Crystal  Symmetry  Functional  Unit-cell parameter a [Å]  Unit cell dimension b [Å]  Length of lattice vector c [Å]  Volumetric mass density [g/cm³]  Mean nearest-neighbor separation [Å]  Mean interatomic distance between magnesium and its 4 nearest neighbouring atoms [Å]
Mg3Cu2In2  P2/m  PBEsol  3.150  3.095  13.43  5.485  2.805  2.708